## alpha-Al2O3 in R-3c, Cl on O's site next to N on O's site, in its lowest form at each charge
DFT-HSE06 results
remark: not checked against measurements
change in formation energy at a hydrostatic volume change of -1.5% (charge 0): 338 meV
change in formation energy at a hydrostatic volume change of +1.5% (charge 0): -330 meV
change in formation energy at -2% biaxial strain in the (001) plane (charge 0): 711 meV
change in formation energy at +2% biaxial strain in the (001) plane (charge 0): -686 meV
change in formation energy at -1% strain under uniaxial stress along [100] in the most favourable orientation (charge 0): 106 meV
change in formation energy at +1% strain under uniaxial stress along [100] in the most favourable orientation (charge 0): -137 meV

## monoclinic HfO2, fluorine-lutetium pair (F_O–Lu_Hf), charge-state-specific ground-state geometry
DFT-HSE06 results
remark: the supercell may bias an open shell's anisotropy; not checked against measurements
change in formation energy at a hydrostatic volume change of -1.5% (charge +1, Fermi level at the valence band top): 80 meV
change in formation energy at a hydrostatic volume change of +1.5% (charge +1, Fermi level at the valence band top): -105 meV
change in formation energy at -2% biaxial strain in the (001) plane (charge +1, Fermi level at the valence band top): 117 meV
change in formation energy at +2% biaxial strain in the (001) plane (charge +1, Fermi level at the valence band top): -185 meV
change in formation energy at -1% strain under uniaxial stress along [100] (charge +1, Fermi level at the valence band top): 13 meV
change in formation energy at +1% strain under uniaxial stress along [100] (charge +1, Fermi level at the valence band top): -22 meV

## A-type La2O3, strontium-vacancy pair (Sr_La–v_O), charge-state-specific ground-state geometry
DFT-HSE06 results
remark: the supercell may bias an open shell's anisotropy; not checked against measurements
change in formation energy at a hydrostatic volume change of -1.5% (charge 0): 59 meV
change in formation energy at a hydrostatic volume change of +1.5% (charge 0): -70 meV
change in formation energy at -2% biaxial strain in the (001) plane (charge 0): 174 meV
change in formation energy at +2% biaxial strain in the (001) plane (charge 0): -206 meV
change in formation energy at -1% strain under uniaxial stress along [100] in the most favourable orientation (charge 0): 12 meV
change in formation energy at +1% strain under uniaxial stress along [100] in the most favourable orientation (charge 0): -26 meV

## 4H-SiC in P63mc, complex formed by a substitutional vanadium impurity at the silicon site and a missing carbon atom, charge-state-specific ground-state geometry
DFT-HSE06 results
remark: the spin is unsure; not checked against measurements
change in formation energy at a hydrostatic volume change of -1.5% (charge 0): -24 meV
change in formation energy at a hydrostatic volume change of +1.5% (charge 0): 12 meV
change in formation energy at -2% biaxial strain in the (001) plane (charge 0): 83 meV
change in formation energy at +2% biaxial strain in the (001) plane (charge 0): -223 meV
change in formation energy at -1% strain under uniaxial stress along [100] in the most favourable orientation (charge 0): -52 meV
change in formation energy at +1% strain under uniaxial stress along [100] in the most favourable orientation (charge 0): -89 meV